Calculated properties

We ran LAK on r2SCAN geometries on an O atom (bonded to 1 In, 1 Ga and 1 Zn at 1.82 to 2.13 Å) (the higher in coupling of 2 such) in InGaZnO4 in a low-density amorphous state at 4.75 g/cm³ (pristine, quenched model 2) (remark: such values missed their lab check; a learned potential made the glass) and found that its ¹⁷O quadrupolar coupling constant C_Q is 4.97 MHz.